First-principles data

When a neutral Ag-site vacancy in Hf2Pd3Ag (#99) (24-atom supercell) is calculated with HSE06 hybrid DFT, the electronic DOS in a window of about ±0.4 eV centered on the Fermi energy is 0.365 states/eV per atom. When the (110) surface of MgPd8 (I4/mmm) (11.7 Å film) is calculated with r2SCAN meta-GGA, the average nearest-neighbour interatomic distance is 2.737 Å, the film thickness measured between the outermost atomic centers is 9.727 Å and the minimum atomic pair distance r_min is 2.723 Å. We ran HSE06 hybrid DFT on platinum(10-11) surface (#194) (8.6 Å thick film) (remark: doubtful: it includes the strain energy of another functional's geometry) and found that its surface energy γ is 1.56 J m-2. As measured, Pt (Fm-3m) has a mean surface energy of 2.28 J/m² (solid at melting point). When Sr2Ag (#12) is calculated with PET-OMAD-S (machine-learned potential), the formation energy per atom is -0.18 eV per atom. When Au substituting for Mg in MgC2 (P42/mnm) (25% Au) is calculated with r2SCAN meta-GGA, the cell parameter a is 3.820 Å, the unit-cell parameter c is 5.476 Å, the average distance from the impurity site to the 2 nearest atoms is 2.054 Å and the atomic volume change ΔΩ/Ω_0 is 4.519 %. We ran HSE06 hybrid DFT on Ag2ZnSiSe2Te2 (#42) and found that its ρ is 5.502 g/cc, its average nearest-neighbour interatomic distance is 2.480 Å, its cell parameter a is 8.145 Å, its b is 8.449 Å, its unit-cell parameter c is 12.67 Å and its average nearest-neighbor distance around Ag (CN = 4) is 2.718 Å. When Nb substituting for Ge (6-fold site) in titanite-type CaGe2O5 (C2/c) (1 in 8) is calculated with BLYP, the calculated widest DOS gap near the Fermi level E_F is 2.911 eV and the calculated energy of the lowest unoccupied state relative to the highest occupied state is 0.000 eV. We ran r2SCAN meta-GGA on Zr2Zn3(100) surface (#127) (12.9 Å thick film) and found that its work function Φ is 3.29 eV. When Pt2Pd3Cu (#123) is calculated with EAM (force field), the C44 is 84.58 GPa, the VRH Poisson's ratio is 0.364, the longitudinal sound velocity v_l (polycrystalline) is 4.322 km s⁻¹, the v_t (polycrystal) is 2.000 km s⁻¹ and the Debye temperature Θ_D from the average sound velocity is 276.4 K. We ran r²SCAN+rVV10 on Sr4Mg3Ag(110) surface (#123) (5.7 Å thick film) (remark: doubtful) and found that its electronic DOS in a window of about ±0.2 eV centered on the Fermi energy is 0.984 states/eV per atom. We ran r2SCAN meta-GGA on Ge incorporated on the In sublattice in InAl2As3 (#9) (sublattice concentration 1/8) and found that its cell parameter a is 7.098 Å, its b is 12.37 Å, its unit-cell parameter c is 7.089 Å, its average distance from the impurity site to the 4 nearest atoms is 2.555 Å and its atomic volume change ΔΩ/Ω_0 is -0.329 %. When CrGeO4(110) surface (#109) (8.8 Å thick film) is calculated with PET-OMat-S (machine-learned potential), the surface energy γ is 0.96 J m-2.